We ran r2SCAN+rVV10 on rev-vdW-DF2 geometries on an ordered monolayer of the phosphonic acid C11H25O3P (R-PO(OH)2 → RPO3H* + ½ H2, R = undecyl) on clean rhodium (111) surface (coverage 4.6 molecules nm⁻², 2 per surface cell) (remark: this kind of calculation missed its lab check; such changes were mostly too negative) and found that its Φ_coated − Φ_uncoated is -1.46 eV.

We ran HSE06 on oxygen vacancy near the a-La2O3/a-HfO2 interface (at a depth of 0.4 Å in amorphous HfO2 from interface 2, with 3 Hf and 1 La nearest neighbors) (remark: one site in one model; a metastable level; the glass itself may hold the carrier; not converged with the cell's size; a lower structure may be missing; this method missed its lab check) and found that its thermodynamic charge-state transition energy (+2/+1) measured from the valence band top of amorphous La2O3 is 3.82 eV, its separation between the amorphous La2O3 conduction-band edge and the +2/+1 trap level, E_C − E_t is 0.90 eV, its thermodynamic charge-state transition energy (+2/+1) measured from the valence band top of amorphous HfO2 is 4.56 eV and its separation between the amorphous HfO2 conduction-band edge and the +2/+1 trap level, E_C − E_t is 0.99 eV.

We ran LAK on r2SCAN geometries on a Zn atom (bonded to 4 O at 1.90 to 2.09 Å) (the higher in coupling of 2 such) in non-crystalline In-Zn oxide of metal composition In:Zn = 2:1 (defect-free, melt-quenched sample 7) (remark: such values missed their lab check; a learned potential made the glass) and found that its C_Q(⁶⁷Zn) is -21.2 MHz.

When the vapor-phase abstraction reaction of Ta(CH3)3Cl2 with oxygen atoms producing Ta(CH2)(CH3)2Cl2 and OH is calculated with ωB97X-D3(BJ), the entropy of activation at 298 K and 1 bar relative to the separated reactants on the triplet path is -111.4 J/(mol K) and the zero-point component of ΔH‡ for the S = 1 pathway vs. separated reactants is -11.1 kJ mol⁻¹.

When the reaction Mo((CH3)3CNH)((CH3)3CN)N* → Mo((CH3)3CN)2N* + H* on Mo/N-terminated β-Mo2N(001) is calculated with optB88-vdW//rev-vdW-DF2 (remark: this method puts whole depositions too far uphill; the program warned about an electronic state), the surface reaction energy ΔE, each adsorbate in its own cell is 0.15 eV.

When Ar at the Σ3 (112)[1-10] symmetric tilt grain boundary in bcc Mo (one solute atom per 0.73 nm²) is calculated with r²SCAN (remark: not checked against measurements), the FS segregation energy with the solute staying at the site exposed by cleavage, substitutional site in bulk Mo as zero (negative = bound) is -7.78 eV.

When a C atom (bonded to H and 2 C, and to Ta of the surface; C-C 1.39 to 1.52 Å, C-surface Ta 2.47 Å) of intact adsorbed Ru(EtCp)2 on clean c-TaN(100) with a distorted structure (θ = 0.65 nm⁻²) is calculated with r2SCAN+rVV10 (remark: the thin slab distorts; the surface is metastable, as it has a lower form; a lower magnetic state wasn't used; partly dissociated, with a bond stretched by over 18%; a bond of the surface opens), the C–H bond length is 1.09 Å and the z coordinate relative to the highest non-hydrogen atom of the slab without adsorbate is 1.6 Å.

When a metal-ferroelectric-metal stack of (001)-oriented Pca2_1 HfO2 and Si-terminated WSi2(001) at zero bias (8 cation planes thick, tetragonal WSi2 strained to fit the film, abrupt single-domain model, polarization counted from cubic fluorite, polarized from bottom to top, with one O moved from the film's outermost layer into the electrode at the top interface, one per 52 Å², neutral cell, planes counted from the interface that the polarization points away from) is calculated with r2SCAN+rVV10 (remark: not checked against measurements), the out-of-plane polar cation–anion displacement in cation layer 2 is 0.29 Å, the out-of-plane polar cation–anion displacement in cation layer 3 is 0.29 Å, the out-of-plane polar cation–anion displacement in cation layer 4 is 0.30 Å, the out-of-plane polar cation–anion displacement in cation layer 5 is 0.30 Å, the out-of-plane polar cation–anion displacement in cation layer 6 is 0.31 Å and the out-of-plane polar cation–anion displacement in cation layer 7 is 0.31 Å.

We ran r²SCAN on an O vacancy near the interface of ZrO2/SiO2 on Si(001) (within amorphous SiO2, 0.8 Å from interface 3 (second SiO2/ZrO2 boundary), site bound to 1 Si + 2 Zr) (remark: one site in one model; a nearby site is lower; a lower state of another sort isn't counted; not converged with the cell's size; the same calculation in HSE06 missed its lab check) and found that its thermodynamic transition level ε(+2/0) relative to the Si valence band maximum is 0.05 eV.

When monolayer boron phosphide on a polar monolayer of α-In2Se3-type Ga2S3 (2×2 on √3×√3 cells, rotated by 30°, the polar layer strained to fit, the polar layer's dipole towards boron phosphide, which lies on its fourfold side) is calculated with optB86b-vdW (remark: not checked against measurements), the d_int (distance between the layers' facing atomic planes) is 3.570 Å and the V(top vacuum) − V(bottom vacuum) is 1.409 V.

When Br-doped 2H-WSe2 (P63/mmc) with 1.56% of Se sites substituted (5.0×10²⁰ cm⁻³) (neutral dopants periodically arranged in the layered bulk, cell fixed to the undoped r2SCAN+rVV10 one, spin-orbit interaction omitted) is calculated with r2SCAN on r2SCAN+rVV10 geometries (remark: not checked against measurements), the Fermi level position above the conduction band edge of the undoped host in the rigid-band approximation (RBA) at the same electron count is 0.132 eV and the Fermi-level density of states N(E_F) for the same number of electrons in rigid host bands is 6e+21 per eV per cm³.

When Be on Ga's site next to Hf on Ga's site in beta-Ga2O3 (C2/m) (charge +1, spin 1/2, on the Ga site with 4 O at a mean 1.84 Å and the Ga site with 6 O at a mean 2.00 Å, about C1 symmetry, nucleus: Be with 4 O at 1.60 to 1.87 Å, part of the defect, 1.87 Å from the atom with the most spin) is calculated with DD-PBE0 on HSE06 geometries, the ⁹Be isotropic hyperfine interaction constant a is 2.71 MHz, the dipolar hyperfine coupling constant T of ⁹Be (A∥ = a_iso + 2T) is -1.21 MHz, the e²qQ/h (⁹Be) is 1.00 MHz and the net spin within the atom's Voronoi cell is -0.006 electrons.

When gaseous Mo(CH3)4F2 is calculated with ωB97X-D3(BJ), the net dipole moment is 2.33 D.

When a Ga atom (bonded to 5 O; 3.05 Å from the defect) at interstitial H (charge -1; as a hydroxyl; nearest metals Ga at 2.4 Å, Ga at 2.6 Å, Ga at 2.8 Å, Ga at 2.9 Å and Ga at 3.1 Å) in amorphous Ga-Zn oxide (Ga:Zn = 2:1) is calculated with r²SCAN (remark: not checked against measurements; a learned potential made the glass; metals trap two of the electrons; without the cell's charged background, about 0.2 eV higher per unit of positive charge; with the core hole its sign may differ), the Ga 1s XPS binding energy shift (initial-state approximation) referenced to the mean of all Ga sites in the defect-free film is 0.14 eV and the initial-state contribution to the Ga 1s binding energy shift, referenced to the same atom with no defect present is 0.10 eV.

We ran r2SCAN+rVV10 on Gd,Ti-codoped polar orthorhombic (Pca2_1) Hf0.5Zr0.5O2 with Gd on 6.25% and Ti on 3.12% of the cation sites and compensating vacancies on 1.56% of the O sites (stress-free, one Zr15Hf14Gd2TiO63 SQS, monodomain, 1 = long axis, 3 = polarization direction with fluorite as the nonpolar reference) (remark: not checked against measurements; uncertain, as one strain is very soft) and found that its d31 is -2.4 pm/V, its d32 is -2.3 pm/V, its d15 is -2.1 pm/V and its d24 is 9.1 pm/V.

We ran r2SCAN+rVV10 on the reaction PH3(g) + Cl* → PH2* + HCl(g) (exchange with a surface group; the molecule's H atom bonds to the surface group's Cl atom, and the rest of the molecule stays on the surface) at a surface Ga atom on otherwise clean GaAs(110) surface (neighbouring As site occupied by H, cell area 1.35 nm²) and found that its zero-point energy correction to the activation energy from the adsorbed state is -0.08 eV, its change in the transition-state energy on including ZPE, versus separated reactants is 0.00 eV, its ZPE shift of the initial-state adsorption energy (before reaction) is 0.08 eV and its change in the reaction energy on including ZPE, for separated reactants going to separated products is -0.03 eV.

When the aqueous cleavage of the Si-O bond of Si(OH)-O at a corner of the cube Si8O12, whose other corners bear H (a cluster model of SiO2) by F⁻ (3 added explicit waters, c(etchant) = 1 mol/L, along the associative path) is calculated with ωB97M-V/C-PCM//B3LYP-D4 (remark: this method missed its lab check), the Gibbs energy change ΔG for forming the prereaction complex from the separated reactants at 25 °C is 18.2 kJ mol⁻¹, the G(TS1) − G(separated reactants) for Si–F formation at 25 °C is 43.9 kJ mol⁻¹ and the relative Gibbs energy of the intermediate adduct (25 °C, separated reactants taken as zero) is 20.2 kJ mol⁻¹.

When Be substituting for Sn in rutile O2Sn (No. 136) (defect charge -2, with off-site relaxation of Be, no phonon scattering by electrons or holes, mean over crystal directions) is calculated with PBEsol (partly with r2SCAN force constants) + T-matrix and Boltzmann transport (remark: the same calculation in r2SCAN missed its lab check on dopants that give free carriers; the defect's scattering is probably a little low), the lattice heat conductivity for 1 × 10¹⁷ defects per cubic centimetre at 300 K is 38.3 W/m-K, the κ_L at 300 K with 1 × 10¹⁸ defects/cm³ is 38.0 W/m-K, the κ_L at 300 K with 1 × 10¹⁹ defects/cm³ is 34.9 W/m-K, the κ_latt(300 K) at a defect concentration of 1×10²⁰ cm⁻³ is 22.1 W/m-K and the κ_L at 300 K with 1 × 10²¹ defects/cm³ is 8.70 W/m-K.

When vanadium substituting for Sb in BiSbTe3 (No. 10) (atomically ordered alloy, growth limit most favourable to defect formation, vanadium and antimony chemical potentials of -1.22 and 0 eV, respectively, measured from the elements) is calculated with r2SCAN+rVV10 with HSE06 band edges (remark: an unsure finite-size correction; the defect may not keep this charge in a larger cell; not checked against measurements), the formation energy in the +1 charge state with the Fermi level at the valence band maximum is 0.93 eV.

We ran HSE06 on r2SCAN+rVV10 geometries on an O vacancy at the 180° domain wall on (100) in polar orthorhombic (Pca2₁) ZrO2 (tetragonal pattern reversed, polar layers in register, charge 0, defect at (0.25, 0.25, 0.25) in the non-polar parent cell, 4-fold O site, one defect per 51 Å² of wall, wall moving with O crossing the cation plane) (remark: not checked against measurements) and found that its activation energy of the single wall step that crosses the defect, taken in the easier direction is 0.061 eV, its energy barrier for the DW to step through the point defect, hard direction of motion is 0.182 eV, its overall activation energy for the domain wall to cross the defect, easier direction is 0.197 eV, its E_a for domain-wall motion past the defect (overall, hard direction) is 0.201 eV and its domain-wall motion barrier without the defect, for the same wall area is 0.079 eV.

We ran r2SCAN+rVV10 on a C atom (in C10H9Co2O4; bonded to 3 H and C; one of 3 alike) of reacted dicobalt hexacarbonyl tert-butylacetylene (split into C10H9Co2O4 (on Ir), 2 × CO (on Ir) and H (on Ir)) on bare Ir(111) surface (θ = 0.63 nm⁻²) (remark: other products may be lower) and found that its C–H bond length is 1.09 Å, its d(C–C) is 1.54 Å and its z coordinate relative to the highest non-hydrogen atom of the slab without adsorbate is 4.0 Å.

When a short-circuited TaN(111)/Hf0.5Zr0.5O2(001)/TaN(111) capacitor with a polar Pca2_1 film and Ta-terminated electrodes (8 cation planes thick, ordered alloy, rock-salt TaN strained to fit the film, abrupt single-domain model, polarization counted from cubic fluorite, with 1/2 O removed and 1/2 N added for each outermost cation at its top interface, polarized away from the top interface, planes counted from the interface that the polarization points away from) is calculated with r2SCAN+rVV10 (remark: not checked against measurements; an electrode reconstructed), the mean Bader charge per cation in cation plane 7 is 2.66 e and the mean Bader charge per cation in cation plane 8 is 2.16 e.

When a Mn interstitial defect in Al8As7Sb (No. 216) (alloy with an ordered atomic arrangement) is calculated with HSE06 (remark: a lower state may be missing; less sure for a partly filled d or f shell; this method missed its lab check), the ε(2+/+) − E_v is 1.20 eV and the E_c − ε(2+/+) is 0.47 eV.

When the Mg–Zn complex (Mg_{Al}–Zn_{Al}) in aluminum nitride AlN (net charge -1, electron spin 1/2, roughly Cs local symmetry) is calculated with PBEsol on HSE06 geometries, the integrated spin density summed over all Al sites is 0.02 electrons, the integrated spin density summed over all Mg sites is 0.01 electrons, the integrated spin density summed over all N sites is 0.91 electrons and the integrated spin density summed over all Zn sites is 0.07 electrons.